DFT results

compound; system; theory; remark; result
α-cristobalite SiO2(101) surface with 4.9 single silanol groups/nm²; "reaction O-SiF3* + H2O → O-SiF2(OH)* + HF (co-reactant's ligand exchange; following O-H* + SiF4 → O-SiF3* + HF; the grafted Si is bonded to one O of the surface), 1.63 nm² supercell"; transition-state theory on RPBE//r2SCAN+rVV10; "r2SCAN+rVV10 missed its lab check on barriers; a higher saddle may lie on the way"; "log10 of the rate of crossing the barrier in s⁻¹ (from the gas at 1 Torr, per free site, 100 °C) -9.1; log10 of the rate of crossing the barrier in s⁻¹ (from the gas at 1 Torr, per free site, 200 °C) -7.1; log10 of the rate of crossing the barrier in s⁻¹ (from the gas at 1 Torr, per free site, 300 °C) -5.8; log10 of the rate of crossing the barrier in s⁻¹ (from the gas at 1 Torr, per free site, 400 °C) -4.9; log10 of the rate constant of crossing the barrier in s⁻¹ (from the adsorbed state, 100 °C) -2.6; log10 of the rate constant of crossing the barrier in s⁻¹ (from the adsorbed state, 200 °C) 0.2"
otherwise H-covered Si(110); reaction SiCl4(g) → SiCl3* + Cl* (dissociative adsorption) at two top atoms that face each other across a trough (bare Si and bare Si), 1.25 nm² cell; transition-state theory on HSE06-D3(BJ)//r2SCAN+rVV10; r2SCAN+rVV10 missed its lab check on barriers; "log10 of the rate of crossing the barrier in s⁻¹ (from the gas at 1 Torr, per free site, 400 °C) 0.5; log10 of the rate of crossing the barrier in s⁻¹ (from the gas at 1 Torr, per free site, 600 °C) 0.9; log10 of the rate of crossing the barrier in s⁻¹ (from the gas at 1 Torr, per free site, 800 °C) 1.2; log10 of the rate of crossing the barrier in s⁻¹ (from the gas at 1 Torr, per free site, 1000 °C) 1.4; log10 of the rate constant of crossing the barrier in s⁻¹ (from the adsorbed state, 400 °C) 8.0; log10 of the rate constant of crossing the barrier in s⁻¹ (from the adsorbed state, 600 °C) 9.0"
F-terminated Si0.5Ge0.5(100)-(2×1) with one F per dimer atom; etch step (*Ge)(*Si)(*SiF)GeF + HF(g) → (*Ge)(*Si)GeF2 + *SiHF (HF breaking the Ge-Si dimer bond), bond cleavage at the Ge initially bound to F (1.75 Å), Si (2.40 Å), Si (2.47 Å) and Ge (2.44 Å), the broken bond being 2.47 Å long, 1.22 nm² cell; transition-state theory on rev-vdW-DF2//r2SCAN+rVV10; "r2SCAN+rVV10 missed its lab check on barriers; one random arrangement of the alloy"; "log10 of the rate of crossing the barrier in s⁻¹ (from the gas at 1 Torr, per free site, 25 °C) -14.2; log10 of the rate of crossing the barrier in s⁻¹ (from the gas at 1 Torr, per free site, 250 °C) -6.7; log10 of the rate of crossing the barrier in s⁻¹ (from the gas at 1 Torr, per free site, 600 °C) -2.7; log10 of the rate constant of crossing the barrier in s⁻¹ (from the adsorbed state, 25 °C) -12.2; log10 of the rate constant of crossing the barrier in s⁻¹ (from the adsorbed state, 250 °C) -1.4; log10 of the rate constant of crossing the barrier in s⁻¹ (from the adsorbed state, 600 °C) 4.3"
(2×1) Ge(100) with I on every dimer atom, one each; etch step (*Ge)2(*GeI)GeI + H2O(g) → (*Ge)2GeI(OH) + *GeHI (H2O breaking the Ge-Ge dimer bond), 1.28 nm² surface cell; transition-state theory on HSE06-D3(BJ)//r2SCAN+rVV10; r2SCAN+rVV10 missed its lab check on barriers; "log10 of the rate of crossing the barrier in s⁻¹ (from the gas at 1 Torr, per free site, 25 °C) -30.5; log10 of the rate of crossing the barrier in s⁻¹ (from the gas at 1 Torr, per free site, 250 °C) -16.5; log10 of the rate of crossing the barrier in s⁻¹ (from the gas at 1 Torr, per free site, 600 °C) -8.9; log10 of the rate constant of crossing the barrier in s⁻¹ (from the adsorbed state, 25 °C) -24.6; log10 of the rate constant of crossing the barrier in s⁻¹ (from the adsorbed state, 250 °C) -9.5"
diamond(111), with one H on each top C atom; etch step (*C)3CH + CF3(g) → (*C)3C• + CHF3(g) (CF3• taking H), 0.88 nm² cell; transition-state theory on HSE06-D3(BJ)//r2SCAN+rVV10 with a ωB97M-V cluster correction; "r2SCAN+rVV10 missed its lab check on barriers; semilocal DFT tends to lower or remove radicals' barriers"; "log10 of the rate of crossing the barrier in s⁻¹ (from the gas at 1 Torr, per free site, 25 °C) -0.3; log10 of the rate of crossing the barrier in s⁻¹ (from the gas at 1 Torr, per free site, 250 °C) 0.8; log10 of the rate of crossing the barrier in s⁻¹ (from the gas at 1 Torr, per free site, 600 °C) 1.7; log10 of the rate constant of crossing the barrier in s⁻¹ (from the adsorbed state, 25 °C) 7.8; log10 of the rate constant of crossing the barrier in s⁻¹ (from the adsorbed state, 250 °C) 9.5"
AlN(10-10), with one NH2 on each top Al and one H on each top N; reaction N-H* + AlHMe2 → N-AlMe2* + H2 (first ligand exchange), 0.93 nm² cell; transition-state theory on ωB97M-V//r2SCAN+rVV10; r2SCAN+rVV10 missed its lab check on barriers; "log10 of the rate of crossing the barrier in s⁻¹ (from the gas at 1 Torr, per free site, 400 °C) 4.7; log10 of the rate constant of crossing the barrier in s⁻¹ (from the adsorbed state, 100 °C) 0.8; log10 of the rate constant of crossing the barrier in s⁻¹ (from the adsorbed state, 200 °C) 3.3; log10 of the rate constant of crossing the barrier in s⁻¹ (from the adsorbed state, 300 °C) 5.0; log10 of the rate constant of crossing the barrier in s⁻¹ (from the adsorbed state, 400 °C) 6.2"
β-ZrF4 (100) facet; "ligand transfer F* + SiCl4 → Cl* + SiFCl3, which hands Cl to a top Zr atom (originally bonded to 6 F; already with 2 Cl in place of as many F), 1.54 nm² surface cell"; transition-state theory on r2SCAN+rVV10; this method missed its lab check on barriers; "log10 of the rate of crossing the barrier in s⁻¹ (from the gas at 1 Torr, per free site, 150 °C) -11.8; log10 of the rate of crossing the barrier in s⁻¹ (from the gas at 1 Torr, per free site, 250 °C) -9.3; log10 of the rate of crossing the barrier in s⁻¹ (from the gas at 1 Torr, per free site, 350 °C) -7.7; log10 of the rate constant of crossing the barrier in s⁻¹ (from the adsorbed state, 150 °C) -6.4; log10 of the rate constant of crossing the barrier in s⁻¹ (from the adsorbed state, 250 °C) -2.9; log10 of the rate constant of crossing the barrier in s⁻¹ (from the adsorbed state, 350 °C) -0.5"
(0001)-oriented beta-Si3N4 with surface concentrations of 6.0 NH2/nm2 and 6.0 NH/nm2; "reaction N-SiH2(NMe2)* + NH3 → N-SiH2(NH2)* + HNMe2 (co-reactant's ligand exchange; following N-H* + SiH2(NMe2)2 → N-SiH2(NMe2)* + HNMe2; the grafted Si is bonded to one NH of the surface), 1.50 nm² supercell"; transition-state theory on HSE06-D3(BJ)//r2SCAN+rVV10; r2SCAN+rVV10 missed its lab check on barriers; "log10 of the rate of crossing the barrier in s⁻¹ (from the gas at 1 Torr, per free site, 100 °C) -13.2; log10 of the rate of crossing the barrier in s⁻¹ (from the gas at 1 Torr, per free site, 200 °C) -10.0; log10 of the rate of crossing the barrier in s⁻¹ (from the gas at 1 Torr, per free site, 300 °C) -7.8; log10 of the rate of crossing the barrier in s⁻¹ (from the gas at 1 Torr, per free site, 400 °C) -6.3; log10 of the rate constant of crossing the barrier in s⁻¹ (from the adsorbed state, 100 °C) -8.7; log10 of the rate constant of crossing the barrier in s⁻¹ (from the adsorbed state, 200 °C) -4.8"
CaF2 (111); ligand transfer F* + HCl → Cl* + HF, which hands Cl to a top Ca atom (originally bonded to 7 F), 1.52 nm² surface cell; transition-state theory on rev-vdW-DF2//r2SCAN+rVV10; "r2SCAN+rVV10 missed its lab check on barriers; a higher saddle may lie on the way; the products lie above the transition state"; "log10 of the rate of crossing the barrier in s⁻¹ (from the gas at 1 Torr, per free site, 150 °C) 4.1; log10 of the rate of crossing the barrier in s⁻¹ (from the gas at 1 Torr, per free site, 250 °C) 3.8; log10 of the rate of crossing the barrier in s⁻¹ (from the gas at 1 Torr, per free site, 350 °C) 3.6; log10 of the rate constant of crossing the barrier in s⁻¹ (from the adsorbed state, 150 °C) 10.4; log10 of the rate constant of crossing the barrier in s⁻¹ (from the adsorbed state, 250 °C) 10.8; log10 of the rate constant of crossing the barrier in s⁻¹ (from the adsorbed state, 350 °C) 11.1"
(0001) surface of fluorinated α-Al2O3, 15.3 F atoms/nm²; "ligand transfer F* + TiCl4 → Cl* + TiFCl3, which hands Cl to a top Al atom (originally bonded to 3 O and 3 F; already with 1 Cl in place of as many F), 1.37 nm² surface cell"; transition-state theory on r2SCAN+rVV10; "this method missed its lab check on barriers; a higher saddle may lie on the way; a surface atom is also pulled from its site; the products lie above the transition state"; "log10 of the rate of crossing the barrier in s⁻¹ (from the gas at 1 Torr, per free site, 150 °C) -19.7; log10 of the rate of crossing the barrier in s⁻¹ (from the gas at 1 Torr, per free site, 250 °C) -15.4; log10 of the rate of crossing the barrier in s⁻¹ (from the gas at 1 Torr, per free site, 350 °C) -12.4; log10 of the rate constant of crossing the barrier in s⁻¹ (from the adsorbed state, 150 °C) -12.3; log10 of the rate constant of crossing the barrier in s⁻¹ (from the adsorbed state, 250 °C) -7.4; log10 of the rate constant of crossing the barrier in s⁻¹ (from the adsorbed state, 350 °C) -4.0"
bare GaAs(110) surface; "reaction H2Se(g) → SeH* + H* (dissociative adsorption; SeH goes to the Ga atom and H to the As atom) at two bonded surface atoms (bare Ga and bare As), 1.35 nm² surface cell"; transition-state theory on HSE06-D3(BJ)//r2SCAN+rVV10; r2SCAN+rVV10 missed its lab check on barriers; "log10 of the rate of crossing the barrier in s⁻¹ (from the gas at 1 Torr, per free site, 400 °C) 3.5; log10 of the rate of crossing the barrier in s⁻¹ (from the gas at 1 Torr, per free site, 550 °C) 3.3; log10 of the rate of crossing the barrier in s⁻¹ (from the gas at 1 Torr, per free site, 700 °C) 3.2; log10 of the rate constant of crossing the barrier in s⁻¹ (from the adsorbed state, 400 °C) 7.0; log10 of the rate constant of crossing the barrier in s⁻¹ (from the adsorbed state, 550 °C) 8.1; log10 of the rate constant of crossing the barrier in s⁻¹ (from the adsorbed state, 700 °C) 8.9"
otherwise clean GaP(110); "reaction PH3(g) + CH3* → PH2* + CH4(g) (exchange with a surface group; the molecule's H atom bonds to the surface group's C atom, and the rest of the molecule stays on the surface) at a surface Ga atom, a neighbouring P bears H, 1.25 nm² cell"; transition-state theory on RPBE//r2SCAN+rVV10; not checked against measurements; "log10 of the rate of crossing the barrier in s⁻¹ (from the gas at 1 Torr, per free site, 400 °C) -5.8; log10 of the rate of crossing the barrier in s⁻¹ (from the gas at 1 Torr, per free site, 550 °C) -4.5; log10 of the rate of crossing the barrier in s⁻¹ (from the gas at 1 Torr, per free site, 700 °C) -3.5"
hydroxyl-terminated β-Ga2O3(010), 5.8 terminal OH and 5.8 bridging OH per nm²; reaction OH* + H2S → SH* + H2O (surface group's replacement), 1.37 nm² surface cell; transition-state theory on rev-vdW-DF2//r2SCAN+rVV10; "not checked against measurements; the barrier may be largely the molecule's release from another site; the products lie above the transition state"; "log10 of the rate of crossing the barrier in s⁻¹ (from the gas at 1 Torr, per free site, 100 °C) 4.0; log10 of the rate of crossing the barrier in s⁻¹ (from the gas at 1 Torr, per free site, 200 °C) 3.5; log10 of the rate of crossing the barrier in s⁻¹ (from the gas at 1 Torr, per free site, 300 °C) 3.2; log10 of the rate of crossing the barrier in s⁻¹ (from the gas at 1 Torr, per free site, 400 °C) 3.1; log10 of the rate constant of crossing the barrier in s⁻¹ (from the adsorbed state, 100 °C) 8.8; log10 of the rate constant of crossing the barrier in s⁻¹ (from the adsorbed state, 200 °C) 9.6"
ZnF2 (110); ligand transfer F* + SiCl3(CH3) → Cl* + SiFCl2(CH3), which hands Cl to a top Zn atom (originally bonded to 5 F), 1.65 nm² surface cell; transition-state theory on ωB97M-V//r2SCAN+rVV10; r2SCAN+rVV10 missed its lab check on barriers; "log10 of the rate of crossing the barrier in s⁻¹ (from the gas at 1 Torr, per free site, 150 °C) 2.0; log10 of the rate of crossing the barrier in s⁻¹ (from the gas at 1 Torr, per free site, 250 °C) 1.6; log10 of the rate of crossing the barrier in s⁻¹ (from the gas at 1 Torr, per free site, 350 °C) 1.5; log10 of the rate constant of crossing the barrier in s⁻¹ (from the adsorbed state, 150 °C) 3.1; log10 of the rate constant of crossing the barrier in s⁻¹ (from the adsorbed state, 250 °C) 4.7; log10 of the rate constant of crossing the barrier in s⁻¹ (from the adsorbed state, 350 °C) 5.9"
bare (110) surface of GaSb; "etch step *GaF + HF(g) → *GaF-F + H (on 1 Sb), where F is shared with Ga (HF splitting its H-F bond; once the site has reacted with 1 HF), 1.58 nm² surface cell"; transition-state theory on RPBE//r2SCAN+rVV10; not checked against measurements; "log10 of the rate of crossing the barrier in s⁻¹ (from the gas at 1 Torr, per free site, 250 °C) -0.6; log10 of the rate of crossing the barrier in s⁻¹ (from the gas at 1 Torr, per free site, 600 °C) 0.7; log10 of the rate constant of crossing the barrier in s⁻¹ (from the adsorbed state, 25 °C) 1.7; log10 of the rate constant of crossing the barrier in s⁻¹ (from the adsorbed state, 250 °C) 6.5; log10 of the rate constant of crossing the barrier in s⁻¹ (from the adsorbed state, 600 °C) 9.1"
bare monoclinic WO3(001); reaction AlMe3 → AlMe2* + Me* (dissociative adsorption), 1.08 nm² cell; transition-state theory on RPBE//r2SCAN+rVV10; r2SCAN+rVV10 missed its lab check on barriers; "log10 of the rate of crossing the barrier in s⁻¹ (from the gas at 1 Torr, per free site, 200 °C) -15.9; log10 of the rate of crossing the barrier in s⁻¹ (from the gas at 1 Torr, per free site, 300 °C) -13.4; log10 of the rate of crossing the barrier in s⁻¹ (from the gas at 1 Torr, per free site, 400 °C) -11.6"